Simulation summary

Task: estimate the PBEsol+DMFT result for hexagonal V2CrB6 (P6/mmm).
Answer: theoretical electronic band gap 0.00 eV

Task: estimate the r2SCAN+D3(BJ) result for an isolated sheet of monoclinic TiV2Se6 (C2/m) (1 ML).
Answer: theoretical electronic band gap 0.00 eV